Calculated properties

Formula  Space group  Case  Theory  Result
Li2BaSrGa2N4  P21  -  HSE06  theoretical E_gap 2.82 eV
Ba12Sr4Ca7Mo8O45(BO3)  Cm  -  HSE06  ΔH_f -2.68 eV per atom
Sr4GeP4  P-43n  -  the study of doping limits (r2SCAN, against HSE06's band edges)  p-type doping limit relative to the valence band maximum 0.04 eV; n-type doping limit below the conduction band minimum 0.07 eV
YRh2  Fd-3m  -  r2SCAN  net spin moment 0.00 μ_B/atom
TiVAl2  I4/mmm  (112) surface plane  PBEsol  work function φ 4.52 eV
SrCaHf2O6  R3  -  evGW0  theoretical E_gap 7.06 eV
ZnTeO3  Pnma  -  r2SCAN+rVV10  theoretical E_gap 3.55 eV
ThFe2B2  Fddd  (111) surface, no spin  r2SCAN  surface energy 1.95 J/m²
W5O12F6  P1  -  r2SCAN+rVV10  net spin moment 0.00 μ_B/atom
Li3Hf6N8  P-3m1  -  r2SCAN  modulus of rigidity 120 GPa; Young's modulus E 293 GPa
BaRh2Se4  P21/m  (201) surface  r2SCAN  ionization energy 4.24 eV
Li4Cu2AlSn2BS10  P2221  (310) surface plane  r2SCAN  ionization energy 5.22 eV
LuSc22MoSe24S24  P1  -  HSEsol  ΔH_f -1.66 eV per atom
Pb2Si23O47(O2)  P1  -  r2SCAN  volumetric mass density 2.74 g/cm^3; energy above the lowest-energy combination of other phases 50 meV/atom; E_coh per atom 6.25 eV per atom
Mg3GeN  Pm-3m  -  r2SCAN  modulus of rigidity 49 GPa; Young's modulus E 125 GPa
BaNb2O3  I4/mmm  (001) surface plane  r2SCAN  surface energy 0.50 J/m²
Sr3Ti14N21  P3  -  r2SCAN  compression modulus 152 GPa
LaCo2Al9  P6/mmm  -  r2SCAN  net spin moment 0.00 μ_B/atom
TlMg3Zn8Te12  P1  -  HSEsol  ΔH_f -0.62 eV per atom
HoPt  Cmcm  (101) surface plane  r2SCAN  surface energy 1.21 J/m²
SrCaTeSe  P63mc  -  r2SCAN+rVV10  ΔH_f -2.13 eV per atom
ZrTa8S  P4/nmm  -  r2SCAN  volumetric mass density 14.26 g/cm^3; energy above the lowest-energy combination of other phases 67 meV/atom; E_coh per atom 7.54 eV per atom; electronic density of states at the Fermi level N(E_F) 1.07 per eV per atom
Ti2Ru4SnSi  P4/mmm  -  r2SCAN  ΔH_f -0.78 eV per atom
Hf5Sn2N4  P63/mmc  -  r2SCAN  net spin moment 0.00 μ_B/atom
K2BaSiTe4  P-421c  -  r2SCAN  net spin moment 0.00 μ_B/atom
LuCu2O4  I41/a  (211) surface plane  r2SCAN+U+rVV10  ionization energy 5.39 eV
Sr2CdWO6  P21/c  (010) surface plane  r2SCAN+rVV10  surface energy 1.21 J/m²
ScCu14Al  Pmm2  -  r2SCAN  energy above the lowest-energy combination of other phases 36 meV/atom; electronic density of states at the Fermi level N(E_F) 0.30 per eV per atom
Li2CoN  C2/m  -  HSE06  theoretical E_gap 0.63 eV
AgRhS2  R-3m  -  r2SCAN+rVV10  compression modulus 103 GPa
TaTeCl3  P2/c  antimony replacing tellurium  r2SCAN+rVV10, against HSE06's band edges  donor level below the CBM 1.58 eV; E_A − E_V 1.07 eV; distance of the deepest charge transition level from the closer band edge 0.73 eV
Ti2GeSi3  Pmmn  -  r2SCAN  modulus of rigidity 105 GPa; Young's modulus E 247 GPa